Simulation summary

Q: What does DFT (r2SCAN) give for tetragonal CaLaIn2 (space group P4/mmm, #123)?
A: The ε″ (interband, 0.5 eV) is 50, the ε″ (interband, 0.75 eV) is 12, the ε″ (interband, 1 eV) is 21, the ε″ (interband, 1.25 eV) is 27, the ε″ (interband, 1.5 eV) is 28 and the ε″ (interband, 2 eV) is 22.

Task: estimate the DFT (r2SCAN) result for orthorhombic Sc6Zn5Ge (space group Cmmm, #65).
Answer: ε″ (interband, 3 eV) 14 and ε″ (interband, 5 eV) 8.2

Q: What does DFT (r2SCAN) give for tetragonal Ca2Pt4ZnSb3 (space group P-4m2, #115)?
A: The ε″ (interband, 3 eV) is 8.6 and the ε″ (interband, 5 eV) is 6.3.

Q: What does DFT (r2SCAN) give for tetragonal Zr4NiPt (space group I422, #97)?
A: The ε″ (interband, 0.5 eV) is 127, the ε″ (interband, 0.75 eV) is 82, the ε″ (interband, 1 eV) is 50, the ε″ (interband, 1.25 eV) is 40, the ε″ (interband, 1.5 eV) is 29 and the ε″ (interband, 2 eV) is 22.

Q: What does DFT (r2SCAN) give for monoclinic TaNb6Rh2 (space group C2/m, #12)?
A: The ε″ (interband, 3 eV) is 17 and the ε″ (interband, 5 eV) is 15.

Q: What does DFT (r2SCAN) give for Y4Cu3Ga (space group R-3m)?
A: The ε″ (interband, 3 eV) is 11 and the ε″ (interband, 5 eV) is 7.9.

Q: What does DFT (r2SCAN) give for orthorhombic pentamagnesium digallide (space group Ibam, #72)?
A: The ε″ (interband, 3 eV) is 11 and the ε″ (interband, 5 eV) is 1.9.

Q: What does DFT (r2SCAN) give for hexagonal AgAuZn (space group P-6m2, #187)?
A: The ε″ (interband, 3 eV) is 3.6 and the ε″ (interband, 5 eV) is 4.0.

Q: What does DFT (r2SCAN) give for tetragonal PtCu4Au4 (space group I4/mmm, #139)?
A: The ε″ (interband, 0.5 eV) is 60, the ε″ (interband, 0.75 eV) is 43, the ε″ (interband, 1 eV) is 45, the ε″ (interband, 1.25 eV) is 26, the ε″ (interband, 1.5 eV) is 18 and the ε″ (interband, 2 eV) is 13.

Q: What does DFT (r2SCAN) give for tetragonal CaTiRh (space group P4/nmm, #129)?
A: The ε″ (interband, 0.5 eV) is 24, the ε″ (interband, 0.75 eV) is 16, the ε″ (interband, 1 eV) is 23, the ε″ (interband, 1.25 eV) is 27, the ε″ (interband, 1.5 eV) is 22 and the ε″ (interband, 2 eV) is 10.

Q: What does r2SCAN+rVV10 give for trigonal K3Ag2SnCl9 (space group P-3m1, #164)?
A: The ε″ (interband, 3 eV) is 1.8 and the ε″ (interband, 5 eV) is 1.7.

Q: What does DFT (r2SCAN) give for tetragonal LaNiAuSi2 (space group I-4m2, #119)?
A: The ε″ (interband, 0.5 eV) is 28, the ε″ (interband, 0.75 eV) is 32, the ε″ (interband, 1 eV) is 20, the ε″ (interband, 1.25 eV) is 13, the ε″ (interband, 1.5 eV) is 14 and the ε″ (interband, 2 eV) is 14.

Q: What does DFT (r2SCAN) give for rhombohedral Sc2Pd6Al (space group R-3m, #166)?
A: The ε″ (interband, 0.5 eV) is 25, the ε″ (interband, 0.75 eV) is 25, the ε″ (interband, 1 eV) is 19, the ε″ (interband, 1.25 eV) is 24, the ε″ (interband, 1.5 eV) is 24 and the ε″ (interband, 2 eV) is 25.

Q: What does DFT (r2SCAN) give for hexagonal Ti3SiN2 (space group P63/mmc, #194)?
A: The ε″ (interband, 0.5 eV) is 61, the ε″ (interband, 0.75 eV) is 64, the ε″ (interband, 1 eV) is 54, the ε″ (interband, 1.25 eV) is 53, the ε″ (interband, 1.5 eV) is 50 and the ε″ (interband, 2 eV) is 19.

Q: What does DFT (r2SCAN) give for orthorhombic PtCu2Au (space group Cmmm, #65)?
A: The ε″ (interband, 0.5 eV) is 44, the ε″ (interband, 0.75 eV) is 30, the ε″ (interband, 1 eV) is 25, the ε″ (interband, 1.25 eV) is 24, the ε″ (interband, 1.5 eV) is 26 and the ε″ (interband, 2 eV) is 21.

Q: What does DFT (r2SCAN) give for tetragonal FeRhIr2 (space group P4/mmm, #123)?
A: The ε″ (interband, 0.5 eV) is 183, the ε″ (interband, 0.75 eV) is 119, the ε″ (interband, 1 eV) is 81, the ε″ (interband, 1.25 eV) is 64, the ε″ (interband, 1.5 eV) is 53 and the ε″ (interband, 2 eV) is 38.

Q: What does DFT (r2SCAN) give for cubic NaCeRhH6 (space group F-43m, #216)?
A: The ε″ (interband, 3 eV) is 2.1 and the ε″ (interband, 5 eV) is 7.0.

Task: estimate the DFT (r2SCAN) result for orthorhombic La2AlSi3 (space group Imm2, #44).
Answer: ε″ (interband, 0.5 eV) 75, ε″ (interband, 0.75 eV) 37, ε″ (interband, 1 eV) 31, ε″ (interband, 1.25 eV) 25, ε″ (interband, 1.5 eV) 22 and ε″ (interband, 2 eV) 16

Q: What does DFT (r2SCAN) give for orthorhombic Ca2Pd2P (space group Immm, #71)?
A: The ε″ (interband, 3 eV) is 7.5 and the ε″ (interband, 5 eV) is 6.3.

Q: What does DFT (r2SCAN) give for monoclinic TiPd2Au3 (space group P21/m, #11)?
A: The ε″ (interband, 3 eV) is 21 and the ε″ (interband, 5 eV) is 6.2.

Task: estimate the DFT (r2SCAN) result for tetragonal MgZr5In4 (space group P4/mmm, #123).
Answer: ε″ (interband, 3 eV) 15 and ε″ (interband, 5 eV) 11

Q: What does DFT (r2SCAN) give for tetragonal Ca2PdPt3Zn4 (space group P-4m2, #115)?
A: The ε″ (interband, 0.5 eV) is 49, the ε″ (interband, 0.75 eV) is 51, the ε″ (interband, 1 eV) is 43, the ε″ (interband, 1.25 eV) is 30, the ε″ (interband, 1.5 eV) is 28 and the ε″ (interband, 2 eV) is 19.

Task: estimate the DFT (r2SCAN) result for orthorhombic SrGa3Sn (space group Imm2, #44).
Answer: ε″ (interband, 3 eV) 20 and ε″ (interband, 5 eV) 4.9

Q: What does DFT (r2SCAN) give for ZrTiCSb (space group P-6m2)?
A: The ε″ (interband, 3 eV) is 12 and the ε″ (interband, 5 eV) is 11.

Task: estimate the DFT (r2SCAN) result for tetragonal Ti2WPt (space group P4/mmm, #123).
Answer: ε″ (interband, 0.5 eV) 55, ε″ (interband, 0.75 eV) 45, ε″ (interband, 1 eV) 39, ε″ (interband, 1.25 eV) 40, ε″ (interband, 1.5 eV) 39 and ε″ (interband, 2 eV) 27

Q: What does DFT (r2SCAN) give for monoclinic Pd4Pt5Zn2 (space group C2/m, #12)?
A: The ε″ (interband, 0.5 eV) is 153, the ε″ (interband, 0.75 eV) is 84, the ε″ (interband, 1 eV) is 55, the ε″ (interband, 1.25 eV) is 37, the ε″ (interband, 1.5 eV) is 29 and the ε″ (interband, 2 eV) is 20.

Task: estimate the DFT (r2SCAN) result for tetragonal Mg2Cu (space group I4/mcm, #140).
Answer: ε″ (interband, 3 eV) 4.8 and ε″ (interband, 5 eV) 2.1

Q: What does DFT (r2SCAN) give for hexagonal Y5Ge3C (space group P63/mcm, #193)?
A: The ε″ (interband, 0.5 eV) is 20, the ε″ (interband, 0.75 eV) is 16, the ε″ (interband, 1 eV) is 23, the ε″ (interband, 1.25 eV) is 26, the ε″ (interband, 1.5 eV) is 16 and the ε″ (interband, 2 eV) is 13.

Q: What does DFT (r2SCAN) give for trigonal Ti10BSb6 (space group P-31m, #162)?
A: The ε″ (interband, 3 eV) is 14 and the ε″ (interband, 5 eV) is 11.

Q: What does DFT (r2SCAN) give for orthorhombic Nb2Pd2Pt (space group Immm, #71)?
A: The ε″ (interband, 3 eV) is 22 and the ε″ (interband, 5 eV) is 12.

Q: What does DFT (r2SCAN) give for orthorhombic Ce2PaO6 (space group Immm, #71)?
A: The ε″ (interband, 0.5 eV) is 0.59, the ε″ (interband, 0.75 eV) is 1.4, the ε″ (interband, 1 eV) is 0.51, the ε″ (interband, 1.25 eV) is 0.46, the ε″ (interband, 1.5 eV) is 0.27 and the ε″ (interband, 2 eV) is 0.10.

Q: What does DFT (r2SCAN) give for monoclinic ScCu2Au8 (space group C2/m, #12)?
A: The ε″ (interband, 3 eV) is 11 and the ε″ (interband, 5 eV) is 6.3.